Simulation summary

the gas-phase dissociative electron attachment e⁻ + FeH2 → FeH + H⁻ / r²SCAN-D4//ωB97X-D3(BJ) (remark: not checked against measurements) / thermochemical threshold E_th(0 K): 1.97 eV